Hf4Zr3In (space group Immm); r2SCAN; EFG V_zz (In): 4.83 ×10²¹ V/m²; quadrupole asymmetry parameter for indium: 0.30; In NQCC (absolute value): 90.1 MHz; In NQR frequency ν_NQR (highest line): 14.9 MHz